| Crystal | Symmetry | Method | Calculated difference between the minimum direct gap and the fundamental gap with the optimally tuned hybrid functional [eV] |
|---|---|---|---|
| AgMg2GaSe4 | I-42m | an optimally tuned hybrid (PBE-based, with a spin-orbit correction) | 0.00 |